formula; space group; system; functional; remark; result
orthorhombic Ga4NP2Sb; Pmm2, No. 25; -; HSE; doubtful: it includes the strain energy of another functional's geometry; formation energy from the elements -0.18 eV/atom
Ga2SeS; P2/m; -0.5% uniaxial strain along [010]; PBE0; -; calculated E_gap 2.73 eV